First-principles data

revTPSS predicts that V_Se (q = 0) in La3PSe2 (P-3m1) (vs. pure elements, 24 atoms/cell) (remark: doubtful: it includes the strain energy of another functional's geometry) has an energy of formation of 4.76 eV. HISS predicts that In3AlAs4 (R-3m) has an electronic DOS in a window of about ±0.4 eV centered on the Fermi energy of 0.370 states/eV per atom.